First-principles data

Calculations on Ba2ScGaO4F2 [No. 139] with DFT-LDA yield an enthalpy of formation of -3.33 eV per atom.
Calculations on V3Co [No. 223] ((001)-plane biaxial strain: -0.8%) with GGA-PBEsol yield a mass per unit volume of 7.297 g/cm3, a mean nearest-neighbour (NN) spacing of 2.357 Å, a minimum distance from V to its nearest neighbors of 2.281 Å, a maximum first-shell V–neighbour separation r_max of 2.820 Å and a strain perpendicular to the (001) plane of 0.456 %.
Calculations on ordered CdS0.25Se0.25Te0.5 [No. 6] ((001)-plane biaxial strain: +2.4%) with Stillinger-Weber (force field) yield an average volume per atom of 30.8 A^3/atom.
With DFT-LDA, we obtain for Ca2BiTaO6 [No. 87] a mh* (harmonic average over directions) of 0.465 m_0.
Calculations on ordered Mg0.5Cd0.5S0.5Se0.5 [No. 156] ((10-10)-plane biaxial strain: -1.6%) with r²SCAN yield a total energy per atom referenced to zero strain of 3.086 meV atom⁻¹ and an average in-plane stress (tensile positive) of -1.213 GPa.
Calculations on W2MoO9 [No. 65] with GGA-PBE (remark: doubtful: the gap is so narrow that the bands may be inverted) yield an average electron effective mass of 0.23 m_0.
With PET-OMat-S (machine-learned potential), we obtain for TaN [No. 194] a bulk modulus B of 328 GPa. Experimentally, TaN (phase not stated) has a bulk modulus of 288 GPa.
With PET-OMat-S (machine-learned potential), we obtain for VSi [No. 38] a ΔE (vs. Cmmm phase) of -35.65 meV atom⁻¹.
With DFT-LDA, we obtain for ordered InP0.5As0.5 [No. 115] (remark: doubtful: the gap is so narrow that the bands may be crossed or inverted) a calculated minimum direct energy gap of 0.079 eV.
Calculations on rock-salt RbCl [Fm-3m] (-3% biaxial strain in the (001) plane) with r²SCAN yield a calculated Eg of 5.80 eV. In experiments on unstrained RbCl (rocksalt, Fm-3m), the band gap is 8.2 eV (80 K, direct, Γ15(3/2)-Γ1 interband threshold, optical absorption).
Calculations on ordered Hf0.5Zr0.25Ti0.25O2 [No. 82] ((100)-plane biaxial strain: -2.4%) with r²SCAN+D3(BJ) yield an average volume per atom of 10.5 A^3/atom.
Calculations on rock-salt LiF (at a pressure of 2.5 GPa) with GW (G₀W₀@PBE) yield a calculated minimum direct energy gap of 14.05 eV. When LiF (Fm-3m) at ambient pressure is measured, the band gap is 14.0 eV (approximate value).
With PBEsol+D3, we obtain for BaFCl [No. 129] a mh* (harmonic average over directions) of 1.512 m_0.
Calculations on ordered Sn0.5Ge0.5 [No. 69] (sheared by +2.25% between the [010] and [100] axes) with GGA-PBE yield a lowest optical phonon frequency at Γ (imaginary shown as negative) of 32.01 cm^-1.
With DFT-LDA, we obtain for AgInO3 [No. 160] a DOS within ~0.2 eV of EF of 0.287 states/eV per atom.
With GGA-PBEsol, we obtain for Cu2BiGaO4 [No. 164] (remark: without LO-TO splitting) a top zone-centre optical mode of 690 cm^-1.